DFT results

monoclinic Ag5AuSn2 (No. 6) | DFT (PBEsol) | mean distance from the Au site to its 12 nearest neighbours 2.951 Å